Simulation summary

| Crystal | Symmetry | Theory | Density of electronic states g(E) within roughly 0.4 eV on either side of the Fermi level [states/eV per atom] |
|---|---|---|---|
| orthorhombic Al3Au2RhZrHf2 | Amm2, orthorhombic | r²SCAN+D3(BJ)-ATM | 0.472 |